{"compound": "an O vacancy with added F near the interface of SiO2 on 4H-SiC(11-20)", "system": "0.6 Å into the amorphous SiO2 from interface 1", "method": "HSE06", "remark": "one site in one model; shallow levels aren't counted", "stable charge state in the p-type limit (E_F at the top of the 4H-SiC valence band) [e]": 1, "stable charge state for E_F at the 4H-SiC conduction band minimum [e]": -1}